{"compound": "O vacancy with added H and F near the interface of orthorhombic Hf0.5Zr0.5O2(100) on amorphous SiO2", "system": "0.7 Å into the orthorhombic Hf0.5Zr0.5O2 from interface 1", "method": "HSE06", "remark": "one site in one model; a lower state of another sort isn't counted; not checked against measurements", "binding energy (positive if bound) relative to free H and F atoms, charge +2 before and after [eV]": 8.09, "binding energy (positive if bound) relative to a free H atom and a free F atom (Fermi level at the VBM of orthorhombic Hf0.5Zr0.5O2) [eV]": 8.09, "binding energy (positive if bound) relative to a free H atom and a free F atom (Fermi level at mid-gap of orthorhombic Hf0.5Zr0.5O2) [eV]": 8.09}